Calculated properties

| crystal | symmetry | system | functional | remark | result |
|---|---|---|---|---|---|
| Cu2InBSe4 | I-4 | electrons | HSE06 with spin–orbit coupling | - | Seebeck coefficient at 900 K (doping 1e+18 per cm³) -402 μV/K; Seebeck coefficient at 900 K (doping 1e+19 per cm³) -215 μV/K; Seebeck coefficient at 900 K (doping 1e+20 per cm³) -101 μV/K |
| TiO2(B) | - | free holes | r2SCAN with spin–orbit coupling | The holes are so heavy that they may hop rather than move in bands, which the calculation assumes | Seebeck coefficient at 900 K (doping 1e+18 per cm³) 885 μV/K; Seebeck coefficient at 900 K (doping 1e+19 per cm³) 687 μV/K; Seebeck coefficient at 900 K (doping 1e+20 per cm³) 488 μV/K; Seebeck coefficient at 900 K (doping 1e+21 per cm³) 291 μV/K |
| Ag2 Mg1 S4 Si1 | No. 82 | free holes | HSE06 with spin–orbit coupling | - | Seebeck coefficient at 900 K (doping 1e+18 per cm³) 787 μV/K; Seebeck coefficient at 900 K (doping 1e+19 per cm³) 589 μV/K; Seebeck coefficient at 900 K (doping 1e+20 per cm³) 391 μV/K; Seebeck coefficient at 900 K (doping 1e+21 per cm³) 197 μV/K |
| ordered Zr0.75Ti0.25O2 | No. 121 | CB electrons | HSE06 with spin–orbit coupling | - | Seebeck coefficient at 900 K (doping 1e+18 per cm³) -822 μV/K; Seebeck coefficient at 900 K (doping 1e+19 per cm³) -623 μV/K; Seebeck coefficient at 900 K (doping 1e+20 per cm³) -425 μV/K; Seebeck coefficient at 900 K (doping 1e+21 per cm³) -227 μV/K |
| Ag1 Ga1 Se1 Te1 | No. 24 | CB electrons | HSE06 with spin–orbit coupling | - | Seebeck coefficient at 900 K (doping 1e+18 per cm³) -367 μV/K; Seebeck coefficient at 900 K (doping 1e+19 per cm³) -184 μV/K; Seebeck coefficient at 900 K (doping 1e+20 per cm³) -73 μV/K |
| Ba2Sr3CaMg2Si4O16 | Pm | holes | r2SCAN with spin–orbit coupling | - | Seebeck coefficient at 900 K (doping 1e+18 per cm³) 859 μV/K; Seebeck coefficient at 900 K (doping 1e+19 per cm³) 661 μV/K; Seebeck coefficient at 900 K (doping 1e+20 per cm³) 463 μV/K; Seebeck coefficient at 900 K (doping 1e+21 per cm³) 265 μV/K |
| ordered Mg0.25Zn0.75WO4 | No. 3 | free holes | HSE06 with spin–orbit coupling | - | Seebeck coefficient at 900 K (doping 1e+18 per cm³) 829 μV/K; Seebeck coefficient at 900 K (doping 1e+19 per cm³) 630 μV/K; Seebeck coefficient at 900 K (doping 1e+20 per cm³) 432 μV/K; Seebeck coefficient at 900 K (doping 1e+21 per cm³) 237 μV/K |
| Ag2 As2 Hf1 O6 | No. 12 | free holes | r2SCAN with spin–orbit coupling | - | Seebeck coefficient at 900 K (doping 1e+18 per cm³) 666 μV/K; Seebeck coefficient at 900 K (doping 1e+19 per cm³) 469 μV/K; Seebeck coefficient at 900 K (doping 1e+20 per cm³) 276 μV/K; Seebeck coefficient at 900 K (doping 1e+21 per cm³) 114 μV/K |